Calculated properties

HgMg2Se2Te (space group No. 156); HSE06; directionally averaged hole effective mass (harmonic mean) 0.264 m_0
RbCaBrI2 (space group No. 11); PBEsol+D3(BJ); directionally averaged hole effective mass (harmonic mean) 1.832 m_0
Cd2Zn2Hg2S5Te (space group No. 1); PBEsol; directionally averaged hole effective mass (harmonic mean) 0.202 m_0; E_mix (ref. Cd2Zn4S5Te and Cd2Hg4S5Te, both P3) 3.921 meV atom⁻¹
Sc2S2BrI (space group No. 25), two-dimensional (2D) nanosheet, layer count 1; rVV10; directionally averaged hole effective mass (harmonic mean) 0.359 m_0
LiBi3O4At2 (space group Amm2); r²SCAN; directionally averaged hole effective mass (harmonic mean) 0.578 m_0
KCuH2 (space group No. 122); MN12-L; directionally averaged hole effective mass (harmonic mean) 0.748 m_0
YGaI2Cl2 (space group No. 2); rVV10; directionally averaged hole effective mass (harmonic mean) 0.721 m_0; shear modulus (VRH average) 5.76 GPa; Hill Young's modulus E_H 15.33 GPa; highest Gamma-point phonon wavenumber of the calculated cell 254.3 cm⁻¹; E_mix (ref. YGaI4 and YGaCl4, both C2/m) 10.66 meV atom⁻¹; Hill-averaged Poisson ratio 0.330
InAl4Sb5 (space group No. 44); r2SCAN+D4; directionally averaged hole effective mass (harmonic mean) 0.201 m_0; median optical transition energy E_med 3.812 eV